Simulation summary

| Compound | Space group | Case | Functional | Remark | Result |
|---|---|---|---|---|---|
| Cd<sub>3</sub>PCl<sub>3</sub> | Pm, monoclinic | - | r2SCAN+D4 | - | E<sub>form</sub> -0.9 eV per atom |
| CuAg<sub>2</sub>NbS<sub>3</sub>Te | Cc, monoclinic | - | WC | doubtful: it includes the strain energy of another functional's geometry | total energy with respect to the Cm configuration with 67% unlike-atom pairs 10.93 meV per atom |
| Fe<sub>2</sub>CuPdTe<sub>8</sub> | C2/m, monoclinic | - | GGA-PBEsol | - | density of states within about 0.4 eV of the Fermi energy 0.718 states/eV per atom; spin polarisation near the Fermi level -22.25 %; maximum local spin moment 0.543 Bohr magnetons |
| BiSbTe<sub>3</sub> | - | 2D form, uniaxial ε = +2% along the shortest lattice translation | GGA-PBEsol | - | VBM depth below vacuum 5.2 eV |
| In<sub>8</sub>P<sub>3</sub>Sb<sub>5</sub> | Cm, monoclinic | ordered Cm structure with 29% unlike-atom pairs | HSE | doubtful: it includes the strain energy of another functional's geometry | total energy with respect to the Cm configuration with 54% unlike-atom pairs 8.034 meV per atom |
| Zr<sub>2</sub>TaGe<sub>6</sub> | C222, orthorhombic | - | MACE-MPA-0 (machine-learned potential) | - | lowest optical-branch frequency at the BZ center (negative for an imaginary mode) 96.66 cm^-1 |
| ordered LaPdAl0.5In0.5Ga2 | Pmm2 | - | r2SCAN+rVV10+SOC | - | E<sub>form</sub> -0.8 eV per atom |
| Na<sub>4</sub>LiI<sub>5</sub> | R-3m, rhombohedral | ε<sub>biax</sub> = -2% in the (11-20) plane | GGA-PBEsol | - | hole conductivity effective mass (directional harmonic mean) 0.820 mₑ; total energy per atom referenced to zero strain 2.695 meV per atom; mean in-plane stress σ<sub>∥</sub> (positive = tensile) -0.687 GPa |